DFT results

r²SCAN gives ZnCo2S4 [Pnma] a calculated density of 4.77 g/cc, an energy above the lowest-energy combination of other phases of 178 meV atom⁻¹ and an atomisation energy per atom of 3.70 eV atom⁻¹.
r²SCAN gives CuHgSi2O6 [Imma] a calculated density of 2.13 g/cc and an atomisation energy per atom of 5.02 eV atom⁻¹.
r2SCAN+rVV10 gives V2(SO4)3 [P1] a calculated density of 2.82 g/cc and an atomisation energy per atom of 4.90 eV atom⁻¹.
GGA-PBE predicts that Cs2KCrBr6 [P21/c] has a calculated density of 3.72 g/cc, an energy above the lowest-energy combination of other phases of 24 meV atom⁻¹ and an atomisation energy per atom of 2.88 eV atom⁻¹.
GGA-PBEsol gives Ni3Rh5Pt [Imm2] a calculated density of 12.85 g/cc and an electronic DOS g(EF) of 1.80 per eV per atom.
GGA-PBE predicts that SrZnSi2O6 [P1] has a calculated density of 3.69 g/cc, an energy above the lowest-energy combination of other phases of 101 meV atom⁻¹ and an atomisation energy per atom of 5.60 eV atom⁻¹.
r2SCAN+rVV10 predicts that Ta6C3O [R-3m] has a calculated density of 14.25 g/cc, an energy above the lowest-energy combination of other phases of 39 meV atom⁻¹, an atomisation energy per atom of 8.62 eV atom⁻¹ and an electronic DOS g(EF) of 0.28 per eV per atom.
GGA-PBEsol gives germanium-II a calculated density of 6.57 g/cc and an electronic DOS g(EF) of 0.38 per eV per atom. In experiments on Ge (Fd-3m), the density is 5.4 g/cm³ (single crystal, 298 K).
r2SCAN+rVV10 gives YAc3Te6 [P21/m] a calculated density of 7.15 g/cc, an energy above the lowest-energy combination of other phases of 12 meV atom⁻¹ and an atomisation energy per atom of 4.94 eV atom⁻¹.
r2SCAN+rVV10 gives Li3GdF6 [P4/nmm] a calculated density of 4.73 g/cc and an atomisation energy per atom of 5.08 eV atom⁻¹.
r2SCAN+D4 gives S3O4Cl6 [C2] a calculated density of 1.79 g/cc.
r²SCAN predicts that CsLaSe2 [R-3m] has a calculated density of 4.89 g/cc, an energy above the lowest-energy combination of other phases of -118 meV atom⁻¹ and an atomisation energy per atom of 4.51 eV atom⁻¹.
r²SCAN gives ordered Mg0.3Zn0.7Te [P-4m2] a calculated density of 4.99 g/cc, an energy above the lowest-energy combination of other phases of 13 meV atom⁻¹ and an atomisation energy per atom of 2.61 eV atom⁻¹.
r²SCAN predicts that BiCrS3 [Pnma] has a calculated density of 5.63 g/cc, an energy above the lowest-energy combination of other phases of -1 meV atom⁻¹ and an atomisation energy per atom of 3.66 eV atom⁻¹.
r²SCAN predicts that NiAs-type AuSn has a calculated density of 11.39 g/cc, an energy above the lowest-energy combination of other phases of -43 meV atom⁻¹, an atomisation energy per atom of 3.47 eV atom⁻¹ and an electronic DOS g(EF) of 0.32 per eV per atom. In experiments on AuSn (P63/mmc), the density is 11.833 g/cm³ (287.8 K, specific gravity of alloy at this composition).
r2SCAN+rVV10 predicts that chalcopyrite zinc silicon diphosphide [I-42d] has a calculated density of 3.44 g/cc, an energy above the lowest-energy combination of other phases of -161 meV atom⁻¹ and an atomisation energy per atom of 3.79 eV atom⁻¹. Experimentally, it has a density of 3.39 g/cm³ (X-ray).
GGA-PBE predicts that HfZrIrGe [Pmmn] has a calculated density of 11.80 g/cc, an energy above the lowest-energy combination of other phases of 7 meV atom⁻¹, an atomisation energy per atom of 6.80 eV atom⁻¹ and an electronic DOS g(EF) of 0.59 per eV per atom.
r²SCAN gives BaCu2O2 [I41/amd] a calculated density of 5.98 g/cc, an energy above the lowest-energy combination of other phases of -4 meV atom⁻¹ and an atomisation energy per atom of 4.60 eV atom⁻¹.
r²SCAN gives MnRhIr [I4mm] a calculated density of 14.20 g/cc, an energy above the lowest-energy combination of other phases of 23 meV atom⁻¹, an atomisation energy per atom of 5.56 eV atom⁻¹ and an electronic DOS g(EF) of 0.78 per eV per atom.
r²SCAN predicts that SrGa2Se4 [Cccm] has a calculated density of 4.73 g/cc, an energy above the lowest-energy combination of other phases of 6 meV atom⁻¹ and an atomisation energy per atom of 3.75 eV atom⁻¹.
r²SCAN gives U3B2C3 [Cmmm] a calculated density of 12.17 g/cc, an energy above the lowest-energy combination of other phases of 7 meV atom⁻¹, an atomisation energy per atom of 6.90 eV atom⁻¹ and an electronic DOS g(EF) of 0.76 per eV per atom.
r2SCAN+rVV10 gives V2H(PO4) [I41/amd] a calculated density of 3.74 g/cc, an energy above the lowest-energy combination of other phases of 127 meV atom⁻¹ and an atomisation energy per atom of 5.42 eV atom⁻¹.
r2SCAN+D3 gives ZnSc2SeS3 [R-3m] a calculated density of 3.73 g/cc and an energy above the lowest-energy combination of other phases of 22 meV atom⁻¹.
GGA-PBE predicts that HfSi3C4 [P3m1] has a calculated density of 5.69 g/cc, an energy above the lowest-energy combination of other phases of 267 meV atom⁻¹ and an atomisation energy per atom of 6.56 eV atom⁻¹.